First-principles data

Task: estimate the r²SCAN result for NbCoRh (Cmcm).
Answer: nearest neighbours (Nb–Co) 2.54 Å and nearest neighbours (Co–Rh) 2.65 Å

Q: What does r²SCAN give for Zr2O (P-3m1)?
A: The nearest neighbours (Zr–O) is 2.32 Å.

Q: What does r²SCAN give for Rh4AgZn5 (P4/mmm)?
A: The nearest neighbours (Rh–Zn) is 2.54 Å and the nearest neighbours (Ag–Zn) is 2.73 Å.

Task: estimate the r2SCAN+rVV10 result for HfSnBi (P4/nmm).
Answer: nearest neighbours (Sn–Sn) 2.88 Å, nearest neighbours (Hf–Sn) 3.06 Å and nearest neighbours (Hf–Bi) 3.07 Å

Q: What does r²SCAN give for Hf2MoIn (P4/mmm)?
A: The nearest neighbours (Hf–Mo) is 2.86 Å and the nearest neighbours (Hf–In) is 3.06 Å.

Q: What does r²SCAN give for Ca3ScZr2As6 (C2/m)?
A: The nearest neighbours (Zr–As) is 2.75 Å, the nearest neighbours (Sc–As) is 2.76 Å and the nearest neighbours (Ca–As) is 2.95 Å.

Task: estimate the r²SCAN result for Zr2Pd2Au (Cmcm).
Answer: nearest neighbours (Zr–Pd) 2.76 Å and nearest neighbours (Zr–Au) 2.89 Å

Q: What does r²SCAN give for full-Heusler Fe2TiSb?
A: The nearest neighbours (Fe–Sb) is 2.63 Å and the nearest neighbours (Fe–Ti) is 2.63 Å.

Task: estimate the r2SCAN+rVV10 result for Ba2Pd3AgSb4 (P-4m2).
Answer: nearest neighbours (Pd–Sb) 2.70 Å, nearest neighbours (Ag–Sb) 2.78 Å and nearest neighbours (Ba–Pd) 3.58 Å

Task: estimate the r2SCAN+rVV10 result for Li2Ca3Br8 (Cmce).
Answer: nearest neighbours (Li–Br) 2.51 Å and nearest neighbours (Ca–Br) 2.83 Å

Q: What does r²SCAN give for Y3Mg2In4 (C2/m)?
A: The nearest neighbours (Mg–In) is 2.81 Å, the nearest neighbours (Y–In) is 3.31 Å and the nearest neighbours (Y–Mg) is 3.33 Å.

Task: estimate the r²SCAN result for ScPdAs (P-62m).
Answer: nearest neighbours (Pd–As) 2.53 Å and nearest neighbours (Sc–As) 2.75 Å

Q: What does r²SCAN give for LaCuAsF (P4/nmm)?
A: The nearest neighbours (Cu–As) is 2.49 Å and the nearest neighbours (La–F) is 2.58 Å.

Task: estimate the r²SCAN result for Ca2PtAu (Fm-3m).
Answer: nearest neighbours (Ca–Au) 3.06 Å and nearest neighbours (Ca–Pt) 3.06 Å

Task: estimate the r²SCAN result for Ba3AgTe2O9 (P-3m1).
Answer: nearest neighbours (Te–O) 1.91 Å, nearest neighbours (Ag–O) 2.32 Å and nearest neighbours (Ba–O) 2.93 Å

Q: What does r2SCAN+rVV10 give for C6H2Br2ClF (P21/c)?
A: The nearest neighbours (C–H) is 1.08 Å, the nearest neighbours (C–F) is 1.34 Å, the nearest neighbours (C–C) is 1.38 Å, the nearest neighbours (C–Cl) is 1.72 Å and the nearest neighbours (C–Br) is 1.89 Å.

Task: estimate the r²SCAN result for SrLaAuZn (F-43m).
Answer: nearest neighbours (La–Au) 3.28 Å and nearest neighbours (Sr–Zn) 3.28 Å

Task: estimate the r2SCAN+rVV10 result for Ba3Au3As2 (Cmcm).
Answer: nearest neighbours (Au–As) 2.56 Å, nearest neighbours (Ba–Au) 3.34 Å and nearest neighbours (Ba–As) 3.38 Å

Q: What does r²SCAN give for Sr5GaSi2 (I4/mcm)?
A: The nearest neighbours (Si–Si) is 2.45 Å, the nearest neighbours (Sr–Si) is 3.27 Å and the nearest neighbours (Sr–Ga) is 3.51 Å.

Task: estimate the r2SCAN+rVV10 result for RbNa2Hg2Br7 (Imm2).
Answer: nearest neighbours (Hg–Br) 2.65 Å, nearest neighbours (Na–Br) 2.87 Å and nearest neighbours (Rb–Br) 3.66 Å

Q: What does r2SCAN+U give for CeY2NpO8 (Pmmm)?
A: The nearest neighbours (Np–O) is 2.14 Å, the nearest neighbours (Ce–O) is 2.32 Å and the nearest neighbours (Y–O) is 2.32 Å.

Q: What does r²SCAN give for La4B4Cl5 (C2/m)?
A: The nearest neighbours (B–B) is 1.58 Å, the nearest neighbours (La–B) is 2.65 Å and the nearest neighbours (La–Cl) is 2.96 Å.

Q: What does r²SCAN give for Rb2K3OsO6 (C2/m)?
A: The nearest neighbours (Os–O) is 1.86 Å, the nearest neighbours (K–O) is 2.60 Å and the nearest neighbours (Rb–O) is 2.77 Å.

Q: What does r²SCAN give for Na3Cu(CO3)(PO4) (P21/m)?
A: The nearest neighbours (C–O) is 1.27 Å, the nearest neighbours (P–O) is 1.52 Å, the nearest neighbours (Cu–O) is 1.94 Å and the nearest neighbours (Na–O) is 2.23 Å.